Simulation summary

As measured, GaAs (F-43m) has a band gap of 1.4 eV (300 K). At the r2SCANh level, ZB gallium(III) arsenide shows a calculated E_g of 1.56 eV.